Relaxed structures from a DFT study of K on Ga's site in Ga3AlAs4 (P-43m)

They can include metastable forms and reference structures, such as a clean host or a free molecule. Learned potentials proposed many of the starting structures, and made any amorphous part.

A periodic cell (Al12As48Ga35K, atomic moments summing to 1.1 μB), relaxed in r2SCAN:
96
Lattice="5.6712 11.3425 5.6712 5.6712 5.6712 -11.3425 -5.6712 11.3425 -5.6712" pbc="T T T"
As 1.384 15.594 -12.755
As 4.22 18.43 -12.781
Ga 2.83 14.164 -11.371
Al -0.095 17.033 -11.377
Ga 2.841 8.55 -11.309
Al 5.571 11.315 -11.335
Al 5.641 17 -11.349
Ga 2.891 19.82 -11.23
As 1.423 12.747 -9.964
As 4.253 9.9 -9.913
As 7.048 12.743 -9.939
As -1.417 15.576 -9.923
As 4.235 15.582 -9.933
As 1.381 18.402 -9.931
As 7.068 18.414 -9.94
As 4.311 21.273 -9.87
K 6.57 8.538 -8.582
Ga 2.833 11.301 -8.574
Ga 0.042 14.177 -8.574
Ga 5.657 14.17 -8.5
Ga 2.823 17.003 -8.51
Ga 5.705 19.831 -8.475
Ga 2.829 22.688 -8.495
Ga 5.669 25.516 -8.528
Ga 2.855 5.718 -8.449
As -1.335 12.73 -7.178
As 4.299 7.132 -7.14
As 1.433 9.903 -7.104
As 4.213 12.75 -7.112
As 1.402 15.583 -7.099
As 7.077 15.592 -7.093
As 4.256 18.411 -7.098
As 9.89 18.44 -7.104
As 1.406 21.257 -7.095
As 7.096 21.265 -7.091
As 4.249 24.108 -7.095
As 7.473 10.401 -6.597
Ga -2.76 14.166 -5.816
Ga 2.858 8.436 -5.722
Al 0.024 11.315 -5.702
Ga 2.822 14.173 -5.68
Ga 8.494 14.192 -5.66
Al -0.031 16.988 -5.697
Al 5.672 17.01 -5.664
Ga 2.833 19.83 -5.696
Al 5.668 22.679 -5.696
Al 5.572 11.45 -5.557
As -3.844 12.24 -4.768
As 1.431 7.063 -4.262
As -1.348 9.849 -4.29
As 4.212 9.902 -4.255
As 1.404 12.746 -4.266
As -1.453 15.571 -4.252
As 4.249 15.585 -4.262
As 1.416 18.382 -4.301
As 7.096 18.417 -4.261
As 4.262 21.244 -4.287
As 7.075 12.819 -4.189
As 9.9 15.604 -4.239
Ga 0.032 19.835 -2.919
Ga 5.683 19.837 -2.851
Ga 2.855 22.674 -2.888
Ga 2.824 5.642 -2.845
Ga 0.041 8.456 -2.846
Ga 5.657 8.505 -2.844
Ga -2.768 11.202 -2.836
Ga 2.813 11.328 -2.832
Ga 0 14.164 -2.845
Ga 5.653 14.219 -2.782
Ga 2.832 16.992 -2.85
As -1.417 7.096 -1.45
As 1.443 21.214 -1.504
As 1.382 4.25 -1.417
As 4.232 7.076 -1.428
As 1.393 9.917 -1.416
As 4.235 12.75 -1.422
As 1.407 15.584 -1.424
As 7.085 15.616 -1.403
As 4.258 18.408 -1.442
As -1.355 18.5 -1.413
Ga 2.812 8.489 -0.005
Al 5.658 11.334 -0.016
Ga 2.825 14.162 0.001
Ga 8.498 14.182 -0.006
Al 0.008 17.011 -0.008
Al 5.665 17.01 0.007
Ga 2.843 19.819 -0.033
As 4.24 9.915 1.393
As 7.082 12.747 1.397
As 4.246 15.585 1.407
As 1.421 18.428 1.404
Ga 2.899 5.783 2.826
Ga 2.823 11.331 2.821
Ga 5.665 14.156 2.821
Ga 2.834 17.006 2.826
Al 5.584 11.216 5.532

A periodic cell (Al6As24Ga17K, atomic moments summing to 1.1 μB), relaxed in r2SCAN:
48
Lattice="-5.6712 -5.6712 5.6712 -5.6712 5.6712 5.6712 -5.6712 0 -11.3425" pbc="T T T"
As -7.458 0.899 -6.6
Ga -8.52 -2.926 -5.615
Al -5.533 -0.128 -5.573
Ga -8.568 2.829 -5.566
As -12.709 4.247 -4.282
As -9.957 -4.249 -4.209
As -7.079 -1.47 -4.218
As -9.951 1.4 -4.165
Ga -2.813 -0.017 -2.861
K -12.234 -2.776 -2.776
Ga -8.481 -0.044 -2.774
Ga -11.379 2.828 -2.797
As -9.876 4.23 -1.457
As -9.908 -1.434 -1.443
As -4.228 -1.415 -1.432
As -12.747 1.396 -1.396
As -7.032 1.421 -1.438
Ga -8.496 -2.78 -0.051
Al -16.9 0.007 0.001
Al -11.233 -0.015 -0.036
Al -5.625 0.008 -0.015
Ga -8.474 2.816 -0.036
As -9.864 -4.24 1.401
As -12.716 -1.414 1.365
As -7.076 -1.382 1.392
As -4.198 1.425 1.419
As -9.915 1.456 1.408
As -7.067 4.268 1.362
Ga -11.349 -2.853 2.765
Ga -5.752 -2.821 2.815
Ga -2.877 -0.139 2.816
Ga -14.172 0.007 2.754
Ga -8.498 0.03 2.787
Ga -5.654 2.876 2.759
Ga -11.332 2.807 2.873
As -9.963 -1.399 4.15
As -7.059 -4.298 4.238
As -12.768 1.404 4.238
As -7.061 1.475 4.176
As -4.283 -1.523 4.255
Ga -8.562 -2.861 5.523
Al -11.335 0.013 5.622
Al -5.559 0.101 5.555
Ga -8.477 2.85 5.651
As -7.481 -0.935 6.572
As -9.986 1.492 7.05
Ga -8.577 0.128 8.498
As -9.877 -1.451 9.875

A periodic cell (Al12As48Ga35K, atomic moments summing to 1.1 μB), relaxed in r2SCAN:
96
Lattice="5.6712 11.3425 5.6712 5.6712 5.6712 -11.3425 -5.6712 11.3425 -5.6712" pbc="T T T"
As 1.393 18.456 -15.562
Ga 0.01 14.179 -14.174
Ga 2.845 22.648 -14.119
As 1.451 15.6 -12.785
Ga 2.823 19.899 -11.395
Ga 2.841 14.196 -11.339
Al 0.1 16.901 -11.229
As 3.854 10.412 -10.422
As 4.249 21.273 -9.95
As 1.352 12.829 -9.935
As -1.429 15.552 -9.869
As 4.268 15.599 -9.921
As 1.457 18.445 -9.92
Ga 5.633 19.836 -8.559
K 4.789 8.513 -8.493
Ga -2.82 11.336 -8.495
Ga 2.771 11.46 -8.497
Ga 5.685 14.174 -8.512
Ga 2.852 17.012 -8.494
Ga 0.008 19.835 -8.506
Ga 2.839 22.68 -8.519
Ga -0.027 14.176 -8.442
As 7.018 21.275 -7.156
As 1.455 9.903 -7.102
As 7.08 9.901 -7.126
As -1.403 12.733 -7.067
As 4.288 12.752 -7.076
As 1.428 15.595 -7.078
As 7.105 15.593 -7.087
As 4.275 18.426 -7.079
As 1.425 21.264 -7.089
As 4.252 24.104 -7.094
As 3.857 6.582 -6.596
Ga 8.441 19.831 -5.795
Ga -2.824 8.52 -5.681
Al 0.033 11.334 -5.675
Al 5.771 11.318 -5.696
Al -5.57 11.356 -5.655
Ga 2.852 14.172 -5.67
Ga 8.529 14.17 -5.67
Al 0 16.995 -5.661
Al 5.698 17.007 -5.668
Ga 2.841 19.84 -5.674
Al 5.66 22.69 -5.675
Ga 2.833 25.498 -5.657
Ga -2.839 14.105 -5.617
Ga 2.773 8.503 -5.546
As -1.403 9.942 -4.277
As 4.292 9.93 -4.264
As 1.435 12.752 -4.253
As -1.418 15.587 -4.254
As 4.268 15.597 -4.256
As 9.96 15.602 -4.272
As 1.423 18.418 -4.264
As 4.262 21.265 -4.259
As 1.352 7.073 -4.176
As 7.093 12.774 -4.242
As 7.12 18.438 -4.24
Ga -2.84 11.384 -2.9
Ga 0.012 19.839 -2.852
Ga 0.004 2.839 -2.829
Ga 2.838 5.664 -2.809
Ga -0.032 8.563 -2.832
Ga 2.842 11.318 -2.843
Ga 5.631 14.132 -2.836
Ga -0.002 14.169 -2.839
Ga 8.439 16.878 -2.847
Ga 2.84 17.006 -2.84
Ga 5.668 19.845 -2.837
As -1.431 7.135 -1.457
As 1.452 4.219 -1.403
As 4.265 7.083 -1.409
As 1.423 9.922 -1.413
As 4.236 12.73 -1.408
As -1.419 12.755 -1.424
As 7.016 15.526 -1.392
As 1.423 15.592 -1.421
As -1.393 18.438 -1.423
As 4.259 18.425 -1.417
As 1.422 21.247 -1.446
Al 0.097 5.775 -0.105
Ga 2.847 8.506 0.007
Al -0.002 11.346 -0.015
Al 5.681 11.336 0
Ga 2.829 14.17 -0.001
Al 0.011 17.018 -0.006
Al 5.657 17.011 0.012
As 1.455 7.084 1.438
As 4.266 9.927 1.413
As 1.415 12.747 1.412
As 7.089 12.746 1.431
As 4.25 15.586 1.42
As 1.427 18.44 1.407
Ga 2.846 11.34 2.832
Ga 2.832 17.016 2.821
As 4.285 12.736 4.26

A periodic cell (Al12As48Ga35K, charge -1, atomic moments summing to 0.6 μB), relaxed in r2SCAN:
96
Lattice="5.6712 11.3425 5.6712 5.6712 5.6712 -11.3425 -5.6712 11.3425 -5.6712" pbc="T T T"
Ga 2.833 11.347 -14.17
As 1.388 15.618 -12.762
As 4.215 18.437 -12.776
Ga 2.825 14.179 -11.373
Al -0.099 17.037 -11.376
Ga 2.869 8.556 -11.291
Al 5.579 11.306 -11.318
Al 5.635 17.013 -11.346
Al 5.665 22.697 -11.339
Ga 2.907 19.855 -11.221
As 1.427 12.761 -9.957
As 4.287 9.883 -9.876
As 7.051 12.754 -9.938
As -1.417 15.587 -9.912
As 4.224 15.599 -9.929
As 1.38 18.426 -9.942
As 7.06 18.426 -9.933
As 4.326 21.28 -9.838
Ga 2.848 11.305 -8.577
Ga 0.042 14.181 -8.557
Ga -2.812 11.356 -8.528
Ga 5.655 14.18 -8.504
Ga 2.817 17.028 -8.511
Ga 8.493 17.008 -8.518
Ga 5.718 19.848 -8.451
Ga 2.822 22.707 -8.5
Ga 5.665 25.531 -8.518
Ga 2.844 5.708 -8.445
K 6.584 8.612 -8.39
As -1.339 12.76 -7.151
As 4.277 7.128 -7.138
As 1.431 9.917 -7.104
As 4.219 12.761 -7.11
As 1.408 15.601 -7.095
As 7.072 15.601 -7.09
As 4.261 18.422 -7.089
As 9.891 18.436 -7.098
As 1.406 21.273 -7.093
As 7.111 21.271 -7.067
As 4.252 24.116 -7.087
As 7.58 10.503 -6.512
Ga -2.8 14.143 -5.776
Ga 2.83 2.843 -5.665
Ga 2.846 8.431 -5.714
Al 0.019 11.325 -5.693
Ga 2.826 14.177 -5.677
Ga 8.487 14.183 -5.655
Al -0.037 16.991 -5.69
Al 5.671 17.014 -5.652
Ga 2.835 19.841 -5.69
Al 5.672 22.684 -5.684
Al -0.016 5.675 -5.645
Al 5.588 11.426 -5.583
As -3.984 12.37 -4.658
As -1.361 9.875 -4.276
As 4.208 9.907 -4.258
As 1.397 12.767 -4.26
As -1.468 15.586 -4.255
As 1.41 18.401 -4.305
As 7.096 18.431 -4.257
As 4.253 21.263 -4.273
As 1.413 7.078 -4.246
As 7.041 12.831 -4.186
As 4.238 15.601 -4.249
As 9.891 15.605 -4.243
Ga -2.802 11.256 -2.872
Ga 0.051 19.865 -2.907
Ga 2.819 5.65 -2.836
Ga 0.024 8.482 -2.837
Ga 5.659 8.512 -2.841
Ga 2.816 11.341 -2.835
Ga -0.019 14.182 -2.84
Ga 5.649 14.235 -2.768
Ga 2.821 17.016 -2.841
Ga 5.679 19.845 -2.845
As 1.445 21.241 -1.494
As 1.386 4.256 -1.413
As -1.409 7.104 -1.431
As 4.232 7.091 -1.424
As 1.397 9.937 -1.413
As 4.227 12.767 -1.411
As 1.397 15.603 -1.421
As 7.075 15.625 -1.383
As 4.255 18.423 -1.427
As -1.339 18.528 -1.424
Ga 2.809 8.502 -0.001
Al 5.656 11.346 -0.01
Ga 2.812 14.177 0.008
Ga 2.838 19.84 -0.019
As 4.241 9.928 1.396
As 7.08 12.757 1.404
As 4.237 15.591 1.424
As 1.416 18.439 1.413
Ga 2.902 5.795 2.844
Ga 5.664 14.159 2.837
Al 5.603 11.235 5.56

A periodic cell (Al12As48Ga35K, charge -1, atomic moments summing to 0.6 μB), relaxed in r2SCAN:
96
Lattice="5.6712 11.3425 5.6712 5.6712 5.6712 -11.3425 -5.6712 11.3425 -5.6712" pbc="T T T"
Ga 2.841 11.36 -14.162
Ga 0.009 14.204 -14.169
As 1.419 15.639 -12.764
As 2.042 21.894 -12.143
Ga 2.825 14.198 -11.354
Ga 2.846 8.535 -11.335
Al 5.602 11.328 -11.346
Al 0.018 11.357 -11.331
Al -0.074 17.002 -11.349
Al 5.667 17.02 -11.341
Ga 2.966 19.824 -11.222
As 4.215 9.945 -9.981
As 1.411 12.801 -9.926
As 7.072 12.757 -9.932
As -1.419 15.594 -9.877
As 4.257 15.602 -9.925
As 1.398 18.434 -9.94
As 7.081 18.434 -9.921
As 4.341 21.302 -9.835
Ga 2.841 11.325 -8.586
Ga 0.022 8.509 -8.505
Ga -2.794 11.366 -8.506
Ga 0.015 14.189 -8.505
Ga 5.684 14.186 -8.495
Ga 2.84 17.024 -8.513
Ga 5.722 19.849 -8.451
Ga 2.853 22.716 -8.464
K 6.113 8.882 -8.034
As 1.447 9.928 -7.097
As -1.357 12.767 -7.101
As 4.257 12.75 -7.105
As 1.43 15.61 -7.086
As 7.097 15.612 -7.084
As 4.265 18.429 -7.085
As 9.927 18.433 -7.08
As 1.423 21.282 -7.08
As 7.098 21.285 -7.076
As 4.273 24.132 -7.061
As 4.16 6.998 -7.041
Ga 2.818 8.431 -5.678
Ga -2.814 8.524 -5.671
Al -5.632 11.332 -5.697
Al 0.029 11.331 -5.684
Ga -2.843 14.102 -5.69
Ga 2.846 14.174 -5.673
Al -0.003 17.006 -5.673
Al 5.678 17.016 -5.655
Ga 2.855 19.854 -5.674
Ga 2.836 2.854 -5.646
Al -0.004 5.694 -5.629
Ga 8.535 14.222 -5.648
Al 5.66 11.478 -5.538
As -1.374 9.925 -4.258
As 4.25 9.915 -4.273
As -4.23 12.698 -4.346
As 1.418 12.77 -4.254
As -1.427 15.583 -4.264
As 1.429 18.427 -4.28
As 7.094 18.433 -4.261
As 4.27 21.276 -4.257
As 1.393 7.104 -4.201
As 7.101 12.871 -4.153
As 4.249 15.605 -4.246
As 9.939 15.634 -4.241
Ga -2.851 11.344 -2.919
Ga -2.702 17.146 -2.863
Ga 0.081 19.906 -2.875
Ga 0.006 2.84 -2.814
Ga 2.82 5.668 -2.814
Ga -0.003 8.524 -2.817
Ga 5.68 8.522 -2.833
Ga 2.84 11.341 -2.839
Ga 0.008 14.193 -2.825
Ga 5.638 14.233 -2.751
Ga 2.844 17.031 -2.829
Ga 8.478 17.002 -2.801
As 1.415 4.258 -1.391
As -1.414 7.129 -1.42
As 4.261 7.098 -1.417
As 1.425 9.94 -1.407
As -1.421 12.757 -1.437
As 4.236 12.759 -1.398
As 1.426 15.613 -1.411
As 7.059 15.612 -1.369
As 4.269 18.44 -1.41
As -1.312 18.543 -1.41
As 1.461 21.283 -1.447
Ga 2.839 8.505 0.007
Al 5.679 11.357 0.009
Ga 2.832 14.186 0.023
Al 0.03 17.04 0.013
As 4.261 9.938 1.41
As 7.093 12.768 1.428
As 4.251 15.605 1.436
As 1.432 18.459 1.425
Ga 2.85 11.354 2.839

A periodic cell (Al6As24Ga17K, charge +1, atomic moments summing to 1.6 μB), relaxed in r2SCAN:
48
Lattice="-5.6712 -5.6712 5.6712 -5.6712 5.6712 5.6712 -5.6712 0 -11.3425" pbc="T T T"
As -7.07 -1.392 -9.885
As -7.417 1.031 -6.624
Ga -8.402 -2.764 -5.666
Al -11.269 0.144 -5.721
Al -5.554 -0.07 -5.523
Ga -8.556 2.894 -5.547
As -9.577 -4.535 -4.506
As -9.92 1.437 -4.153
As -7.055 -1.413 -4.144
K -11.863 -3.161 -3.134
Ga -2.813 0.011 -2.817
Ga -11.332 2.87 -2.799
Ga -8.495 -0.004 -2.716
As -7.061 -4.214 -1.365
As -15.566 -1.436 -1.444
As -9.938 -1.44 -1.447
As -4.231 -1.387 -1.394
As -12.705 1.441 -1.396
As -7.04 1.452 -1.394
As -9.892 4.267 -1.395
Ga -8.503 -2.736 -0.016
Al -11.24 -0.006 -0.02
Al -5.641 0.027 0.02
Ga -8.469 2.846 0.015
As -9.848 -4.211 1.435
As -12.678 -1.415 1.416
As -7.073 -1.367 1.439
As -4.208 1.444 1.443
As -9.907 1.457 1.425
As -7.067 4.301 1.41
Ga -11.312 -2.851 2.83
Ga -5.727 -2.804 2.85
Ga -8.485 0.054 2.825
Ga -5.667 2.877 2.787
Ga -2.909 -0.082 2.867
Ga -14.048 -0.046 2.916
Ga -11.3 2.82 2.89
As -9.949 -1.362 4.197
As -7.07 1.505 4.226
As -7.083 -4.231 4.276
As -4.305 -1.463 4.304
Ga -8.578 -2.805 5.59
Al -5.675 5.628 5.627
Al -11.32 0.035 5.682
Ga -8.492 2.877 5.689
As -7.423 -0.972 6.733
As -9.959 1.503 7.108
Ga -8.568 0.142 8.565

A periodic cell (Al6As24Ga17K, charge -1, atomic moments summing to 0.5 μB), relaxed in r2SCAN:
48
Lattice="-5.6712 -5.6712 5.6712 -5.6712 5.6712 5.6712 -5.6712 0 -11.3425" pbc="T T T"
Ga -8.524 0.001 -8.438
As -7.08 1.428 -7.155
Ga -8.469 -2.847 -5.761
Ga -8.514 2.748 -5.751
Al -5.818 0.011 -5.69
As -9.582 -4.728 -4.723
As -9.962 1.41 -4.292
As -4.295 1.367 -4.268
As -12.753 -1.454 -4.227
As -7.136 -1.445 -4.203
Ga -11.333 2.841 -2.892
K -10.455 -2.793 -2.826
Ga -5.697 -2.788 -2.759
Ga -2.862 -0.01 -2.835
Ga -8.47 0.12 -2.84
As -12.751 1.42 -1.517
As -7.16 -4.24 -1.419
As -4.28 -1.386 -1.368
As -7.046 1.501 -1.42
As -9.993 4.27 -1.406
As -9.534 -0.903 -0.909
Al -5.709 0.022 0.023
Ga -8.56 2.847 -0.003
Ga -8.485 -2.83 0.116
Al -11.457 0.096 0.08
As -12.757 -1.504 1.393
As -1.472 -1.422 1.422
As -4.241 1.388 1.396
As -7.123 4.252 1.402
As -7.068 -1.405 1.501
As -9.988 1.489 1.484
Ga -11.286 -2.818 2.817
Ga -14.156 -0.111 2.824
Ga -5.673 2.801 2.761
Ga -5.682 -2.85 2.893
Ga -8.54 0.036 2.855
As -7.099 1.458 4.224
As -4.275 4.189 4.169
As -7.149 -4.249 4.262
As -9.944 -1.395 4.255
As -4.31 -1.42 4.29
Al -5.763 5.556 5.56
Ga -8.511 -2.772 5.708
Al -11.392 0.011 5.662
Al -5.796 -0.016 5.689
Ga -8.539 2.818 5.681
As -9.988 1.427 7.093
Ga -8.525 -0.045 8.418

A periodic cell (Al6As24Ga17K, charge +2, net moment 2 μB), relaxed in HSE06 with forces of up to 0.14 eV/Å left:
48
Lattice="-5.6712 -5.6712 5.6712 -5.6712 5.6712 5.6712 -5.6712 0 -11.3425" pbc="T T T"
As -9.922 4.218 -7.083
As -7.343 1.054 -6.886
Ga -8.601 -3.011 -5.661
Al -5.644 -0.168 -5.652
Ga -8.584 2.751 -5.634
As -7.166 -1.511 -4.281
As -10.082 -4.18 -4.158
As -4.313 1.283 -4.203
As -9.943 1.316 -4.146
Ga -5.706 -2.75 -2.776
Ga -2.832 -0.1 -2.833
Ga -8.293 0.046 -2.788
Ga -11.365 2.821 -2.83
K -11.468 -2.152 -2.232
As -6.968 1.574 -1.475
As -9.892 4.235 -1.489
As -4.26 -1.41 -1.364
As -12.692 1.351 -1.408
As -9.135 -1.087 -0.661
Ga -8.528 -3.328 -0.091
Al -5.639 0.109 -0.07
Al -16.944 0.027 0.017
Ga -8.477 2.873 -0.048
Al -11.248 0.121 0.193
As -7.314 -1.219 1.16
As -12.752 -1.443 1.305
As -4.247 1.42 1.414
As -7.064 4.251 1.382
As -9.905 1.606 1.503
Ga -11.297 -2.741 2.726
Ga -2.893 -0.128 2.731
Ga -14.246 -0.008 2.665
Ga -5.739 -2.949 2.766
Ga -8.518 0.123 2.842
Ga -5.653 2.864 2.795
As -12.672 1.252 4.117
As -7.108 -4.325 4.213
As -4.312 -1.517 4.176
As -9.881 -1.402 4.159
As -7.034 1.453 4.231
Ga -8.566 -2.922 5.551
Al -11.299 -0.073 5.628
Al -5.597 0.013 5.588
Ga -8.476 2.829 5.655
As -7.385 -1.168 6.73
As -9.937 1.412 7.016
As -7.048 4.23 7.04
Ga -8.565 0.031 8.533

A periodic cell (Al6As24Ga17K, charge +1, net moment 3 μB), relaxed in HSE06:
48
Lattice="-5.6712 -5.6712 5.6712 -5.6712 5.6712 5.6712 -5.6712 0 -11.3425" pbc="T T T"
As -9.92 -1.51 -7.083
As -7.44 0.953 -6.735
Ga -8.558 -2.952 -5.605
Al -5.58 -0.132 -5.614
Ga -8.609 2.802 -5.603
As -4.234 1.398 -4.267
As -7.068 -1.511 -4.25
As -9.985 1.382 -4.187
As -10.04 -4.181 -4.149
Ga -8.378 0.043 -2.904
Ga -2.818 -0.032 -2.859
Ga -5.653 -2.843 -2.773
Ga -11.38 2.837 -2.798
K -11.862 -2.395 -2.355
As -9.881 4.231 -1.463
As -4.228 -1.411 -1.411
As -12.77 1.393 -1.418
As -7.017 1.452 -1.444
As -9.522 -1.095 -1.091
Ga -8.393 -2.926 0.037
Al -16.929 0.03 0.034
Al -5.651 -0.003 -0.018
Ga -8.479 2.827 -0.038
Al -11.339 0.078 0.071
As -12.761 -1.443 1.367
As -7.05 -1.411 1.426
As -4.247 1.407 1.405
As -9.898 1.471 1.443
As -7.074 4.258 1.367
Ga -2.894 -0.134 2.748
Ga -14.223 0.025 2.732
Ga -5.704 -2.852 2.846
Ga -11.324 -2.819 2.771
Ga -8.483 0.009 2.805
Ga -5.664 2.864 2.777
As -7.06 -4.317 4.236
As -9.93 -1.41 4.176
As -12.746 1.353 4.21
As -7.066 1.454 4.19
As -4.248 4.231 4.23
Ga -8.566 -2.922 5.541
Al -11.324 -0.017 5.634
Al -5.597 0.056 5.551
Ga -8.48 2.83 5.65
As -7.424 -1.087 6.655
As -9.969 1.461 7.048
As -7.044 4.233 7.045
Ga -8.591 0.072 8.49

A periodic cell (Al6As24Ga17K), relaxed in HSE06:
48
Lattice="-5.6712 -5.6712 5.6712 -5.6712 5.6712 5.6712 -5.6712 0 -11.3425" pbc="T T T"
Ga -8.469 -0.054 -8.433
As -7.031 1.364 -7.138
As -9.918 4.169 -7.082
As -9.894 -1.505 -7.048
Al -5.736 -0.051 -5.698
Ga -8.481 2.661 -5.727
Ga -8.532 -3.005 -5.616
Al -11.276 5.629 -5.641
As -7.087 -1.507 -4.255
As -4.276 1.333 -4.258
As -9.99 -4.287 -4.198
As -9.951 1.359 -4.221
As -12.748 4.233 -4.248
Ga -8.38 0.031 -2.864
Ga -5.678 -2.82 -2.767
K -11.353 -2.003 -2.808
Ga -2.833 -0.048 -2.838
Ga -11.342 2.815 -2.834
As -4.241 -1.427 -1.378
As -12.73 1.357 -1.447
As -7.015 1.454 -1.42
As -9.931 4.235 -1.426
As -9.427 -1.032 -0.907
Al -5.668 -0.021 0.017
Ga -8.516 2.821 -0.028
Ga -8.409 -2.989 0.094
Al -11.371 0.046 0.125
As -12.793 -1.501 1.372
As -7.094 4.24 1.378
As -7.062 -1.437 1.465
As -4.248 1.344 1.452
As -9.925 1.468 1.476
Ga -11.323 -2.832 2.767
Ga -14.219 -0.043 2.757
Ga -8.502 -0.001 2.833
Ga -5.654 2.853 2.77
Ga -5.687 -2.839 2.898
As -9.946 -1.435 4.203
As -12.759 1.344 4.22
As -7.08 1.465 4.193
As -7.064 -4.336 4.256
Al -5.633 0.043 5.55
Ga -8.602 -2.987 5.572
Al -11.342 -0.023 5.654
Ga -8.49 2.82 5.693
As -7.569 -1.043 6.585
As -9.989 1.452 7.085
Ga -8.628 0.032 8.53

A periodic cell (Al6As24Ga17K, charge -1, net moment 1 μB), relaxed in HSE06 with forces of up to 0.10 eV/Å left:
48
Lattice="-5.6712 -5.6712 5.6712 -5.6712 5.6712 5.6712 -5.6712 0 -11.3425" pbc="T T T"
As -9.926 -1.506 -7.068
As -7.445 0.938 -6.613
Al -11.222 0.098 -5.756
Ga -8.502 -2.92 -5.589
Al -5.582 -0.114 -5.562
Ga -8.544 2.829 -5.578
As -12.686 4.27 -4.268
As -9.945 -4.229 -4.176
As -7.064 -1.481 -4.172
As -9.931 1.42 -4.157
K -12.238 -2.791 -2.842
Ga -8.486 -0.042 -2.753
Ga -2.813 -0.009 -2.836
Ga -11.355 2.837 -2.782
As -9.933 -1.458 -1.457
As -4.221 -1.422 -1.4
As -12.719 1.408 -1.372
As -7.026 1.426 -1.42
As -9.875 4.248 -1.426
Ga -8.507 -2.77 -0.04
Al -16.863 0.018 0.023
Al -11.211 -0.022 -0.019
Al -5.624 0.009 0.009
Ga -8.477 2.819 -0.011
As -9.867 -4.249 1.408
As -12.704 -1.413 1.386
As -7.071 -1.396 1.414
As -4.182 1.423 1.417
As -9.915 1.457 1.447
As -7.064 4.284 1.371
Ga -11.335 -2.85 2.779
Ga -5.726 -2.819 2.847
Ga -2.854 -0.114 2.843
Ga -14.165 0.008 2.77
Ga -8.472 0.036 2.816
Ga -5.641 2.882 2.756
Ga -11.343 2.8 2.911
As -9.944 -1.404 4.172
As -7.022 1.489 4.186
As -7.043 -4.303 4.266
As -12.769 1.386 4.282
Ga -8.53 -2.836 5.556
Al -11.304 0.018 5.652
Ga -8.448 2.848 5.674
As -7.484 -0.898 6.575
As -9.958 1.495 7.089
Ga -8.542 0.119 8.518
As -9.878 -1.445 9.879

A periodic cell (Al6As24Ga17K, charge -2), relaxed in HSE06:
48
Lattice="-5.6712 -5.6712 5.6712 -5.6712 5.6712 5.6712 -5.6712 0 -11.3425" pbc="T T T"
As -7.141 1.294 -7.132
As -9.939 -1.491 -7.041
Ga -8.529 2.697 -5.758
Ga -8.538 -2.991 -5.664
Al -5.792 -0.068 -5.7
As -9.992 -4.338 -4.296
As -4.297 1.347 -4.308
As -9.987 1.381 -4.286
As -7.131 -1.501 -4.235
Ga -2.872 -0.029 -2.855
Ga -8.454 0.069 -2.882
Ga -11.355 2.809 -2.853
Ga -5.707 -2.791 -2.742
K -10.936 -2.321 -2.384
As -12.76 1.365 -1.484
As -7.012 1.517 -1.497
As -4.282 -1.388 -1.355
As -9.948 4.253 -1.445
As -9.191 -0.714 -0.712
Al -5.759 0.013 0.009
Ga -8.537 2.814 -0.044
Ga -8.462 -2.891 0.051
Al -11.342 0.08 0.056
As -12.764 -1.48 1.311
As -4.275 1.376 1.388
As -7.12 4.25 1.366
As -7.039 -1.481 1.501
As -9.975 1.514 1.499
Ga -11.291 -2.777 2.744
Ga -14.221 -0.058 2.697
Ga -8.498 0.023 2.804
Ga -5.67 2.84 2.764
Ga -5.673 -2.881 2.919
Ga -2.887 -0.073 2.856
As -9.931 -1.392 4.195
As -12.813 1.357 4.207
As -7.082 1.457 4.196
As -4.25 4.203 4.189
As -7.125 -4.325 4.262
Ga -8.555 -2.843 5.62
Al -11.367 -0.003 5.634
Al -5.763 -0.034 5.625
Al -5.648 5.6 5.638
Ga -8.524 2.806 5.672
As -7.168 -1.436 6.956
As -9.983 1.417 7.085
As -7.108 4.227 7.074
Ga -8.517 -0.06 8.389

A periodic cell (Al6As24Ga17K, charge -1, net moment 1 μB), relaxed in HSE06 with forces of up to 0.10 eV/Å left:
48
Lattice="-5.6712 -5.6712 5.6712 -5.6712 5.6712 5.6712 -5.6712 0 -11.3425" pbc="T T T"
Ga -8.488 -0.06 -8.445
As -7.046 1.358 -7.155
As -9.886 -1.507 -7.034
Al -5.745 -0.059 -5.705
Ga -8.476 2.675 -5.734
Ga -8.51 -3.004 -5.618
Al -11.286 5.618 -5.645
As -4.286 1.335 -4.276
As -12.756 4.219 -4.25
As -9.983 -4.3 -4.219
As -7.091 -1.495 -4.247
As -9.945 1.369 -4.249
Ga -8.414 0.023 -2.861
Ga -2.854 -0.045 -2.844
Ga -11.336 2.808 -2.839
Ga -5.68 -2.801 -2.749
K -11.216 -2.002 -2.705
As -7.004 1.478 -1.468
As -4.261 -1.404 -1.352
As -12.725 1.355 -1.448
As -9.923 4.229 -1.428
As -9.29 -0.86 -0.801
Ga -8.481 -2.949 0.03
Al -5.742 -0.024 0.023
Ga -8.52 2.788 -0.031
Al -11.325 0.035 0.088
As -12.769 -1.486 1.349
As -4.279 1.336 1.444
As -7.109 4.233 1.381
As -7.065 -1.502 1.48
As -9.959 1.489 1.498
Ga -14.206 -0.055 2.743
Ga -11.303 -2.805 2.767
Ga -8.494 -0.003 2.796
Ga -5.665 2.847 2.779
Ga -5.676 -2.842 2.917
As -9.927 -1.407 4.206
As -12.775 1.35 4.217
As -7.09 1.449 4.199
As -4.248 4.177 4.25
As -7.072 -4.344 4.258
Ga -8.617 -2.989 5.572
Al -5.641 0.03 5.562
Al -11.36 -0.023 5.652
Ga -8.508 2.813 5.689
As -7.495 -1.132 6.657
As -9.987 1.43 7.092
Ga -8.601 0.017 8.523
